DFT results

Crystal, Symmetry, System, Theory, Remark, Result, expt.
Ni2PO5, Fddd, "S substituting for P, 1 in 4", DFT (PBEsol), -, lattice constant a 7.483 Å; length of lattice vector b 7.502 Å; cell length c 11.75 Å; average nearest-neighbor distance at the 4-coordinate dopant site 1.484 Å; volume change per atom 1.010 %, -
InAl2As2Sb, Pm, "Sn substituting for In (next to 3 As and 1 Sb), 1 in 4", DFT (r2SCAN), -, lattice constant a 7.314 Å; length of lattice vector b 4.242 Å; cell length c 10.43 Å; average nearest-neighbor distance at the 4-coordinate dopant site 2.718 Å; volume change per atom 0.911 %, -
monoclinic Tl₂TiCl₂Br₄, "C2/m, monoclinic", -, hybrid DFT (HSE06), -, lattice constant a 12.46 Å; length of lattice vector b 7.456 Å; cell length c 7.570 Å; density ρ 5.028 g/cm3; mean NN distance 2.638 Å; conventional unit cell angle β 127.3 °, -
LaInO3, P63/mmc, -, DFT (r2SCAN), -, lattice constant a 3.837 Å; cell length c 12.32 Å, -
monoclinic Na₂CoSnO₄, "P2/m, monoclinic", "F-for-O substitution (3-fold site), 1 out of 16", DFT (r2SCAN), -, lattice constant a 5.505 Å; length of lattice vector b 3.118 Å; cell length c 5.669 Å; average nearest-neighbor distance at the 3-coordinate dopant site 2.271 Å; volume change per atom 1.058 %, -
zinc-blende InSb, -, "Gd-for-In substitution, x_Gd = 12.5%", DFT (PBEsol), -, lattice constant a 6.587 Å; average nearest-neighbor distance at the 4-coordinate dopant site 2.951 Å; volume change per atom 3.118 %, -
tetragonal RuRh₄, "I4/m, tetragonal", -, DFT (r2SCAN), -, lattice constant a 6.004 Å; cell length c 3.791 Å; density ρ 12.46 g/cm3; mean NN distance 2.663 Å; minimum atomic pair distance r_min 2.659 Å, -
LiO, P42/mnm, -, hybrid DFT (HSE06), -, lattice constant a 4.771 Å; cell length c 3.410 Å; density ρ 1.963 g/cm3; mean NN distance 1.698 Å; average distance from Li to its 4 nearest neighbors 1.916 Å, "LiO (hexagonal, P63/mmc): density 2.31 g/cm³ (298 K)"
tetragonal Zr₄Al, "I4/m, tetragonal", -, DFT (r2SCAN), -, lattice constant a 7.082 Å; cell length c 4.321 Å; density ρ 6.004 g/cm3; mean NN distance 3.028 Å; minimum atomic pair distance r_min 3.010 Å, -
monoclinic Pt₃TeS₂Se₃, "Cm, monoclinic", -, r2SCAN+D3(BJ), -, lattice constant a 12.37 Å; length of lattice vector b 3.720 Å; cell length c 8.308 Å, -
monoclinic Ga₈Te₃Se₄S, "Pm, monoclinic", -, r2SCAN+D3(BJ), -, lattice constant a 6.646 Å; length of lattice vector b 3.862 Å; cell length c 16.54 Å, -
monoclinic Y₃Pd₈Au, "Cm, monoclinic", "Ag-for-Pd substitution (site 4 of 4), 1 out of 24", DFT (r2SCAN), "doubtful: the cells may differ in a second way, such as a distortion that only some of them made, so their differences needn't come from the stated change", lattice constant a 9.239 Å; length of lattice vector b 5.366 Å, -